First-principles data

compound	case	functional	remark	result
reaction CH3C(CH2)C(CH3)CH3* → dmbd* + H* on Al-terminated RuAl(100)	dmbd: 2,3-dimethylbutadiene	optB88-vdW//rev-vdW-DF2	the same calculation in rev-vdW-DF2 missed its lab check	forward activation barrier from the adsorbed reactant 1.24 eV
silicon (100)-(2×1) with coadsorbed OH and H (one of each per dimer, non-alternating along the row) after replacement of OH with fluorine to a coverage of 3.4 × 10¹⁴ atoms/cm²	recoil ejection of F from the surface, momentum imparted along the outward normal to the topmost atom, F, held to the surface by 1 F-Si bond, 1.18 nm² surface cell at 0 K	r²SCAN	this method missed its lab check on differences between elements' cohesive energies	rigid dissociation energy for loss of neutral F (no atoms relaxed) 5.80 eV
amorphous indium gallium zinc oxide with an atomic ratio of In:Ga:Zn = 1:1:4	O atom (bonded to 2 In, 1 Ga and 1 Zn; 2.88 Å from the defect) at interstitial H (charge -1; as H on metal; nearest metals Zn at 1.7 Å, In at 1.9 Å, Zn at 2.5 Å, In at 2.9 Å and Zn at 3.2 Å)	HSE06 on r²SCAN geometries	such values missed their lab check; a learned potential made the glass; usually not the lowest form at this charge	¹⁷O quadrupole coupling constant (C_Q) -2.71 MHz
Pca2_1 Hf0.5Zr0.5O2 (001) slab in vacuum (6 cation layers)	alternating hafnium and zirconium planes, polar c axis, oxygen replaced with fluorine in a 1:2 ratio, 1 O replaced for every 26 Å² of each face, faces designated by the polarization as cut	r²SCAN+rVV10	not checked against measurements; the film left that phase as it relaxed, and what it became depends on the search	excess normal force per unit width per face along the 5.04 Å cell edge (positive in tension) -2.96 N/m; excess stress per surface transverse to the 5.04 Å cell edge (positive values tensile) 2.47 N/m; magnitude of the shear component of the excess stress per face along the 5.04 Å axis 0.52 N/m
aqueous complex formation ([Sn(H2O)5]^2+ + C2H3N3 = [Sn(C2H3N3)(H2O)3]^2+ + 2 H2O)	ligand, in any protonation state: 1,2,4-triazole	ωB97M-V/SMD//B3LYP-D4 with 12 explicit outer waters	this method missed its lab check; the method's mean absolute error on like measurements is 1.8 log units	log₁₀ K_bind (25 °C) 1.1; standard reaction Gibbs energy at 25 °C -6.6 kJ mol⁻¹
Mo(110)-(2×1) with 0.5 ML of O in threefold hollow sites	surface O atom (bonded to 3 Mo, and to Hf of the adsorbate; 0.2 Å above the adsorbate-free surface's top heavy atom; one of 2 alike) beside intact adsorbed HfI4, at a coverage of 0.89/nm²	PBEsol ΔSCF on r²SCAN+rVV10 geometries	its lab check passed, but had no case like this	O 1s binding energy (referenced to the Fermi level, calibrated to one measured line) 531.21 eV
gas-phase reaction BH3(NH3) → BH3 + NH3	-	ωB97M(2)//PBE0-D3(BJ)	this method missed its lab check	reaction enthalpy for bond cleavage at 298 K 118.4 kJ mol⁻¹
gas-phase dissociative ionization e⁻ + HfCp2(NH2) → HfCp2 + NH2⁺ + 2 e⁻	-	PBE0-D3(BJ)//ωB97X-D3(BJ)	not checked against measurements; a ground state's spin is unsure	thermochemical threshold at 0 K 15.52 eV
amorphous indium gallium zinc oxide with an atomic ratio of In:Ga:Zn = 1:2:1	In atom (bonded to 5 O at 2.10 to 2.22 Å), sample 2, generated by quenching, no defect introduced	LAK on r²SCAN geometries	such values missed their lab check, which had only other elements; a learned potential made the glass	¹¹⁵In nuclear quadrupole coupling constant (C_Q) -187 MHz
amorphous InGaZnO4 with 6.9 OH/nm²	reaction O-H* + AlMe3 → O-AlMe2* + CH4 (first ligand exchange), 1.16 nm² slab cell	rev-vdW-DF2//r²SCAN+rVV10	not checked against measurements; one patch of a glass that a learned potential made	energy of adsorption before reaction, with negative values for bound states -1.59 eV; net reaction energy including product desorption, from separated reactants to separated products -2.85 eV; reaction energy for the lowest-energy site found, between separated reactants and separated products -2.97 eV; pre-desorption reaction energy, from separated reactants to adsorbed products -3.07 eV; energy required to desorb the gaseous product 0.22 eV
the gas-phase dissociative ionization e⁻ + BClBr2 → BBr2 + Cl⁺ + 2 e⁻	-	CCSD(T)//ωB97X-D3(BJ)	not checked against measurements	thermochemical threshold at 0 K 17.88 eV
β-Si3N4(0001) with 6.0 NH2/nm² and 6.0 NH/nm²	band of the symmetric N-H stretch of hydrogen-bonded NH2 bonded to N (one mode per cell) at the reacting site after the step N-MoF5* + N2H4 → N-MoF4(NHNH2)* + HF (earlier: MoF6 binds at N-H and loses F as HF; one surface proton had also moved), lateral cell size 1.5 nm²	PBEsol	not checked against measurements; the product may have lower forms; rough, from few k-points	in-plane IR intensity per cell (x + y) 12 km/mol